formula; space group; system; method; remark; result
Zn₃CdGa₂P₂N₈; P1; -; HSE06 hybrid DFT; -; calculated bandgap 3.11 eV
RbSrMg₄; F4̄3m; -; r2SCAN meta-GGA; -; "Hill-averaged shear modulus G_H 12.37 GPa; Young's modulus (Voigt–Reuss–Hill average) 31.06 GPa; single-crystal elastic constant C11 35.63 GPa; single-crystal elastic constant C12 14.01 GPa; single-crystal elastic constant C44 13.52 GPa; isotropic Poisson ratio (VRH) 0.256"
Cd₃STe₂; P3̄m1; -; WC; -; DOS near E_F (about ±0.2 eV) 0.352 states/eV per atom
Al2CO; R-3m; -; TASK; -; harmonic mean of the directional hole effective masses 0.604 m₀
Zr₂Pt₂SnSi; R3m; -; DFT (PBEsol); -; E_f -1.04 eV/atom
Sn₃S₂BrCl; Cm; -; DFT-LDA; doubtful: it relaxed to a cell whose proportions differ from the given one's by over 8%; mean atomic volume 27.3 Å³/atom
TiNbMoGe; P4mm; -; r2SCAN meta-GGA; -; "DOS near E_F (about ±0.2 eV) 0.683 states/eV per atom; ⟨v_F⟩ 3.582 10⁵ m/s; unscreened plasma energy averaged over polarisation directions 4.278 eV; ab-plane unscreened plasma frequency 4.512 eV; c-axis Drude plasma frequency 3.767 eV; direction-averaged resistivity scaling figure of merit (ρ_0λ) 12.05 10⁻¹⁶ Ω m²"
Pt₃Pd₂; P3̄m1; using the Pt₃Au₂ cell parameters; r2SCAN meta-GGA; without LO-TO splitting; highest-frequency Γ mode without LO–TO splitting 161 cm-1
Y3AlN; Pm-3m; -; HSE06 hybrid DFT; -; mean atomic volume 21.6 Å³/atom
KCd₂AlS₄; I4̄2m; -; r2SCAN meta-GGA; -; static ε_r 9.2
Rh₂CuAl; Fm3̄m; -; r2SCAN meta-GGA; without LO-TO splitting; highest-frequency Γ mode without LO–TO splitting 306 cm-1
Cd₄MgS₄Te; I4̄m2; -; r2SCAN meta-GGA; without LO-TO splitting; highest-frequency Γ mode without LO–TO splitting 338 cm-1